Computed values

* Mn-Rh-Zn compound MnRh<sub>5</sub>Zn<sub>6</sub> [No. 71], (001) surface plane: r2SCAN electron work function 4.76 eV